Simulation summary

At the r²SCAN+rVV10 level, Sr-substituted Pbca Hf₀.₇₅Zr₀.₂₅O₂ (antipolar orthorhombic), Sr/(all cations) = 6.25%, compensating O vacancy site fraction = 3.12% (zero stress, one Hf₂₃Zr₇Sr₂O₆₂ special quasirandom structure (SQS)) shows an effective coordination number of O of 3.3 and a mean bond length of O of 2.131 Å.
According to r²SCAN+rVV10, Ca-doped polar orthorhombic Hf₀.₇₅Zr₀.₂₅O₂ (Pca2₁) with Ca on 3.12% of cation sites and charge-compensating vacancies on 1.56% of O sites (zero stress, one Hf₂₃Zr₈CaO₆₃ special quasirandom structure (SQS)) has an effective coordination number of O of 3.4 and a mean bond length of O of 2.133 Å.
At the r²SCAN+rVV10 level, zinc blende ZnO with Na on 16.7% of the cation sites and Y on 16.7% of the cation sites (stress-free, one quasi-random Zn32Na8Y8O48 cell) shows an effective coordination number of O of 3.7 and a mean bond length of O of 2.021 Å.